First-principles data

According to GGA-PBE, CsW₂S₆ (No. 227) has a D_calc of 4.591 g/cc, a mean nearest-neighbour (NN) spacing of 2.544 Å, a cell length a of 12.61 Å and a ⟨dNN⟩ (S site, 2-fold coordination) of 2.373 Å.